compound & case & method & remark & result \\
\hline
fluorinated wurtzite ZnO(10-10), with 11.9 F per nm² & surface Zn atom (bonded to 2 F and 2 O, and to Cl of the adsorbate; 1.3 Å below the adsorbate-free surface's top heavy atom) beside reacted TiCl4 (split into Cl3Ti (on F, O and Zn) and Cl (on Zn)), coverage 0.75 per nm² & PBEsol ΔSCF on r²SCAN+rVV10 geometries & its lab check passed, but had no case like this; the surface is metastable, as it has a lower form; other products may be lower & binding energy offset of the zinc 2p3/2 photoemission peak from the substrate's own peak 0.58 eV \\
reaction Ir(C2H4)2(Cp)* → Ir(C2H4)(Cp)* + C2H4* on Ir(111) precovered with 7.4 O per nm² & cell cross-section 1.61 nm^2 & r²SCAN+rVV10//rev-vdW-DF2 & the same calculation in rev-vdW-DF2 missed its lab check on clean surfaces' barriers; the barrier may be far too high, as the path may not begin at the reactant's lowest pose; any barrier to entering the layer is left out; DFT didn't follow the whole path & apparent activation energy relative to the gas-phase reactant -0.43 eV \\